First-principles data

[DD-PBE0 on HSE06 geometries] rutile titania, osmium dopant on a titanium site, charge +1, spin 3/2, about D2h symmetry, nucleus: Ti with 6 O at 1.89 to 2.01 Å, 3.02 Å from the atom with the most spin, mean of 2 alike (remark: hardly checked against measurements for such a metal): ⁴⁷Ti Fermi contact term a_iso = -3.67 MHz, dipolar hyperfine constant T for ⁴⁷Ti (A∥ = a_iso + 2T) = -0.38 MHz